First-principles data

YPb2 deposited on AlN (0001) by r²SCAN => interfacial energy σ 1.32 J/m²
PtAl2 deposited on O-terminated diamond (110) by r²SCAN => interfacial energy σ -3.13 J/m²
TiSi deposited on Si (100), with interfacial Li by r²SCAN => interfacial energy σ 1.37 J/m²
VGe2 deposited on GaP (110) by r²SCAN => interfacial energy σ 1.08 J/m²
ZrN deposited on O-terminated diamond (111) by r²SCAN => interfacial energy σ -5.89 J/m²
Pd2B deposited on AlN (10-10) by r²SCAN => interfacial energy σ 1.50 J/m²
IrSi deposited on InP (100) by r²SCAN => interfacial energy σ 1.18 J/m²
Tb deposited on GaAs (110) by r²SCAN => interfacial energy σ -3.13 J/m²
Ru2Si deposited on Si (110), with interfacial N by r²SCAN => interfacial energy σ -0.58 J/m²
Ni2Si deposited on Ge (100) by r²SCAN => interfacial energy σ 1.30 J/m²
LaSe deposited on β-Ga2O3 (-201) by r²SCAN => interfacial energy σ -2.53 J/m²
MgPd deposited on β-Ga2O3 (-201) by r²SCAN => interfacial energy σ -0.40 J/m²
LaPt5 deposited on AlAs (110) by r²SCAN => interfacial energy σ 0.39 J/m²
RhSn2 deposited on Ge (110) by r²SCAN => interfacial energy σ 0.64 J/m²
VRh3 deposited on c-BN (001) by r²SCAN => interfacial energy σ 3.84 J/m²
Ti3Sb on 6H-SiC(0001) by r²SCAN => interfacial energy σ 0.92 J/m²